Computed values

*SiH2CH2CHCH2 → *SiHCH2CHCH2 + *H on NiSi2(111) (Si-terminated) by optB88-vdW//rev-vdW-DF2 (remark: not checked against measurements) → ΔE_rxn (species adsorbed separately) -0.12 eV
Si(111):H (1 H per topmost Si), ordered monolayer of the alkene C14H12 (Si-H* + R-CH=CH2 → Si-CH2CH2R*, R = biphenyl-4-yl), molecules packed at 3.13 per nm², 2 to a cell by rev-vdW-DF2 (remark: this kind of calculation missed its lab check) → monolayer thickness (top atom of the uncoated surface to top atom of the molecules, excluding H) 9.3 angstrom
a-SiO2 surface, OH coverage 4.1 nm⁻², etch step (*O)3SiF + HF(g) + H2O(g) → (*O)2SiF2 + *OH + H2O(g) (HF breaking the Si-O back bond, with H2O as the proton's relay), four-coordinate silicon site, initial bond distances 1.59 Å to fluorine and 1.60, 1.62 and 1.63 Å to oxygen, 1.45 nm² cell by transition-state theory on ωB97M-V//r²SCAN+rVV10 (remark: r2SCAN+rVV10 missed its lab check on barriers; a higher saddle may lie on the way; one patch of a glass that a learned potential made; one site of one small amorphous model; the reference surface relaxed to a lower form; the surface is metastable, as it has a lower form) → log10 of the rate constant (s⁻¹) from the adsorbed state at 25 °C -0.2, log10 of the rate constant (s⁻¹) from the adsorbed state at 250 °C 4.7, log10 of the rate constant (s⁻¹) from the adsorbed state at 600 °C 7.3
cubic Cu3Au (space group Pm-3m, No. 221), superlattice extrinsic stacking fault (SESF) on (111), formed by 1/3[-1-12] slip on both of two consecutive planes by r2SCAN (remark: this method missed its lab check) → fault energy per unit area 38.2 mJ/m²
SiMe2Cl2 adsorbed on bare RuAl(110), molecularly adsorbed at 1.00 per nm² by vdW-DF2 (remark: the same calculation in r2SCAN+rVV10 missed its lab check; at best metastable, as a reacted form is lower in r2SCAN+rVV10) → binding energy to the surface (negative if bound) -0.51 eV
gas-phase reaction Zr(OMe)3(OtBu) → Zr(OH)(OMe)3 + Me2C=CH2 by r²SCAN-D4//PBE0-D3(BJ) (remark: not checked against measurements) → one-step activation enthalpy at 298 K 228.5 kJ mol⁻¹
a (110) superlattice of perovskite SrTiO3 and BaTiO3, 2 and 2 cation planes in turn, stress-free, space group Pc by r²SCAN+rVV10 (remark: not checked against measurements) → Ba effective coordination number 11.9, maximum deviation of barium from its ideal crystallographic position 0.07 angstrom, average bond length at the Ti sites 1.954 angstrom, smallest nearest-neighbor distance around Ti 1.869 angstrom, Ti effective coordination number 5.6, maximum deviation of titanium from its ideal crystallographic position 0.14 angstrom
HfO2 in the orthorhombic Pbcn structure with 12.5% Al and 12.5% Nb substitution on the cation sublattice, cell and ions relaxed to zero stress, single Hf24Al4Nb4O64 SQS cell by r2SCAN (remark: not checked against measurements) → shortest pseudocubic lattice parameter 4.836 angstrom, intermediate pseudocubic lattice constant 5.135 angstrom, long-axis lattice parameter of the pseudocubic cell 5.677 angstrom
rock salt-type AlN:Zn,V (33.3% Zn, 16.7% V, relative to all cations), cell and ions relaxed to zero stress, single Al24Zn16V8N48 SQS cell by r2SCAN (remark: the same calculation in r2SCAN+rVV10 missed its lab check) → E − E_wz 368.8 meV per formula unit
neutral In atom interacting with a neutral Ir atom in vacuum, lowest electronic state found, head-on collision, vs. center-of-mass energy by scalar-relativistic LDA (remark: not checked against measurements) → turning-point distance for a collision energy of 300 eV 0.990 angstrom, turning-point distance for a collision energy of 1000 eV 0.746 angstrom, turning-point distance for a collision energy of 3000 eV 0.551 angstrom
electron-impact fragmentation of SnF2Br2 gas into the cation SnF2Br⁺ and the atomic anion Br⁻ by CCSD(T)//ωB97X-D3(BJ) (remark: not checked against measurements) → thermochemical threshold at 0 K 9.05 eV
gaseous TaF5(AsH3)⁺, doublet, in loosely held pieces, cation of: (arsine)pentafluorotantalum by ωB97X-D3(BJ) → Ta partial atomic charge (Hirshfeld) 1.09 e, minimum Hirshfeld atomic charge q(F) -0.22 e, maximum Hirshfeld atomic charge q_max(F) -0.17 e, Hirshfeld spin population on the Ta atom 0.01, lowest Hirshfeld spin population among the fluorine atoms 0.00, highest Hirshfeld spin population among the fluorine atoms 0.07
tetragonal Al4Ca (space group I4/mmm, No. 139), exchange of a host Al atom with a neighboring Al vacancy, migration path within the Al 4e sublattice, length 2.55 Å, fractional vector [0, 0, 0.23] by PBEsol (remark: not checked against measurements) → energy barrier E_b 0.05 eV
gas-phase dissociative electron attachment e⁻ + Co(OMe)2 → Co(OMe)⁻ + OCH3 by B2GP-PLYP-D3(BJ)//ωB97X-D3(BJ) (remark: not checked against measurements) → thermochemical threshold at 0 K 2.78 eV
H_i in amorphous InGaZnO4 with a low mass density of 5.24 g/cm³, 168-atom supercell, sample 6, E_F at the CBM, referenced to ½H2 by r2SCAN (remark: a learned potential made the glass; not checked against measurements; corrected for the glass's own relaxation) → site-minimum formation energy, charge +1 -1.08 eV
homogeneous gas-phase protolytic reaction between NbCl5 and N2H4 producing Nb(NH2NH)Cl4 and HCl by r²SCAN-D4//ωB97X-D3(BJ) (remark: the same calculation in ωB97M-V missed its lab check on activation energies) → enthalpy of the singlet transition state for step 2 of 2 relative to the separated reactants at 298 K -37.2 kJ mol⁻¹
splitting of chemisorbed SiH2CH3 into adsorbed SiHCH3 and a hydrogen adatom on Si-terminated WSi2(112) with the tetragonal structure by r²SCAN+rVV10//rev-vdW-DF2 (remark: the same calculation in rev-vdW-DF2 missed its lab check; the saddle has no imaginary mode on a rigid slab) → transition-state energy relative to the adsorbed reactant 0.14 eV
monoclinic Al7BN8 (space group Cm, No. 8), lanthanum atom occupying a boron lattice site (La(B)), chemically ordered alloy by r²SCAN with HSE06 band edges (remark: a further charge may be stable) → highest thermodynamically stable charge state 1 e
H_i in a-In2O3, simulation cell of 180 atoms, sample ID 3 by HSE06 (relaxed in HSE06) (remark: a learned potential made the glass; not checked against measurements; the RPA puts such levels lower in energy) → energy below the CB edge at which the formation energies of the most stable +1 site and the most stable -1 site cross (hydride only for charge -1) -1.49 eV, energy separation E_C − E_T for the +1/-1 transition between the lowest-energy sites of the two charge states -0.64 eV
amorphous Ga-Zn oxide (Ga:Zn = 1:5), Ga atom (bonded to 4 O at 1.80 to 1.86 Å), defect-free, quenched sample 1 by HSE06 on r²SCAN geometries (remark: such values missed their lab check; a learned potential made the glass) → ⁷¹Ga NMR quadrupolar coupling parameter C_Q 18.6 MHz
amorphous 3:1:2 indium-gallium-zinc oxide, O atom (neighbours Ga at 1.95 Å (which has 5 O), In at 2.05 Å (5 O), In at 2.15 Å (6 O), In at 2.35 Å (4 O); 2.9 Å from the defect) at an O vacancy (charge 0; the missing O was bonded to 3 In and 1 Zn; nearest metals Zn at 1.6 Å, In at 1.9 Å, In at 2.5 Å, In at 2.9 Å and In at 3.1 Å) by r²SCAN with a full core hole (remark: such values missed their lab check; a learned potential made the glass; it may ionize in a larger cell) → oxygen K-edge absorption threshold shift ΔE relative to the same atom in the absence of the defect -0.12 eV, O K-edge XAS spectral centroid relative to that of the same atom in the absence of the defect 0.06 eV
gaseous YMeCl2, name: dichloro(methyl)yttrium by CCSD(T)//ωB97X-D3(BJ) (remark: not checked against measurements) → vertical ionization potential 9.55 eV, adiabatic ionization energy 8.62 eV, vertical electron affinity 1.10 eV, adiabatic electron affinity (AEA) 1.29 eV, VDE (anion) 1.43 eV
clean CoSi2(111) surface with Si–Co–Si trilayer termination, surface Si atom (bonded to H, 3 Co and 3 Si; 0.1 Å below the adsorbate-free surface's top heavy atom) beside reacted SiH2(NHtBu)2 (split into C8H21N2Si (on Co and Si) and H (on Co and Si)), θ = 0.91 nm⁻² by r²SCAN+rVV10 (remark: other products may be lower) → r(Si-H) 1.70 angstrom, shortest Si–Co bond length 2.19 angstrom, largest bond length d(Si–Co) 2.23 angstrom, smallest bond length d(Si–Si) 2.55 angstrom, longest Si–Si bond length 2.61 angstrom
[BiCl2(H2O)6]⁺(aq), dodecahedral, S = 0 by B3LYP-D4/C-PCM with 12 explicit outer waters → d_avg(Bi–Cl) 2.791 angstrom, mean bond length ⟨Bi–O_w⟩ 2.596 angstrom, number of H-bonds donated by the solute to the outer waters 12, number of H-bonds accepted from outer-shell waters 8
hydroxylated MgO(111) substrate with 13.1 × 10¹⁴ bridging OH groups/cm², C atom (in CH3O3S; bonded to 3 H and S) of the adsorbed product of the step OH* + MeSO3H → O3SMe* + H2O, θ = 1.09 nm⁻² by HSE06 ΔSCF on r²SCAN+rVV10 geometries (remark: not checked against measurements; the product may have lower forms) → C 1s XPS chemical shift vs. gas-phase CH3SO3H (C bonded to 3 H and S) -3.08 eV
LuCuSi (space group P63/mmc), r2SCAN structure by HSE06 + Boltzmann transport with a constant mean free path (remark: not checked against measurements) → orbital contribution to the transverse MR ratio (3-axis avg., B·λ = 100 T·nm) 1.8 %, orbital contribution to the transverse MR ratio (3-axis avg., B·λ = 1000 T·nm) 64 %, three-axis-averaged longitudinal orbital magnetoresistance at Bλ = 100 T·nm 0.39 %, three-axis-averaged longitudinal orbital magnetoresistance at Bλ = 1000 T·nm 7.8 %
Mo (space group Im-3m), Au on Mo's site at the 1/2⟨111⟩ screw dislocation, Burgers vector 1/2⟨111⟩, line along ⟨111⟩, one defect per 8.1 Å of line by PBEsol → bulk value of the shortest Au bond length 2.77 angstrom, Löwdin charge of Au in the bulk 0.58 e
180° domain wall on the (31-40) plane in wurtzite ZnO, IDB* structure, kink-kink separation 3.5 cells, kink-mediated wall motion using the existing kinks, ε_biax = +2% (⊥ polar axis) by r²SCAN+rVV10 → mean bond length d_av of Zn away from the domain wall 1.981 angstrom, mean bond distance around Zn atoms at the domain wall 1.982 angstrom, ⟨d(Zn)⟩, saddle point of wall motion 1.987 angstrom
the reaction NH3* → NH2* + H* on Ru(10-15) precovered with 5.9 C2H5 per nm², 1.35 nm² cell by harmonic transition-state theory on rev-vdW-DF2 (remark: this method missed its lab check on clean surfaces' barriers; the layer has a lower arrangement that the search missed; the layer rearranges into a higher form than its reference, and a lower one may exist; the search may have missed a lower arrangement of the layer) → log₁₀ of the forward rate constant k_f (s⁻¹) at 200 °C 5.3, log₁₀ of the forward rate constant k_f (s⁻¹) at 300 °C 6.6, log₁₀ of the forward rate constant k_f (s⁻¹) at 400 °C 7.5
one additional N atom incorporated in an amorphous TiSi matrix, in one cell, at the highest saddle of the easiest endless path, with nearby atoms Ti 1.93, Si 1.95, Si 2.01, Ti 2.02, Ti 2.04 Å away, without zero-point energy by PBEsol on rescaled r²SCAN geometries (remark: not checked against measurements; a site's energy may be too low, if the glass itself settled; for H in metallic glasses such barriers are mostly above the measured ones; a learned potential made the glass) → activation energy for diffusion Q_d 2.03 eV
cubic Ir (space group Fm-3m, No. 225), freestanding 1.33 nm thick membrane with (111) surface orientation, made, 6 monolayers by RPBE on rescaled r²SCAN geometries (remark: this method missed its lab check on elements' work functions) → work function 5.34 eV
amorphous In-Ga-Zn oxide (In:Ga:Zn = 2:1:1), O atom (neighbours Ga at 1.84 Å (which has 3 O), Ga at 1.85 Å (4 O), In at 2.32 Å (5 O); 2.38 Å from the defect) at an O vacancy holding one H (charge -1; as H on metal; the missing O was bonded to 1 In, 1 Ga and 2 Zn; nearest metals In at 1.8 Å, Zn at 2.0 Å, Zn at 2.3 Å, Ga at 2.7 Å and Ga at 3.5 Å) by r2SCAN (remark: not checked against measurements; a learned potential made the glass; it may ionize in a larger cell; metals trap two of the electrons, and in HSE06 such forms are almost never as stable as charge +1; without the cell's charged background, about 0.2 eV higher per unit of positive charge; with the core hole its sign may differ) → initial-state oxygen 1s core-electron binding energy minus its mean value in the film without defects -0.12 eV, O 1s binding energy shift without final-state effects, relative to the same atom in the absence of the defect -0.70 eV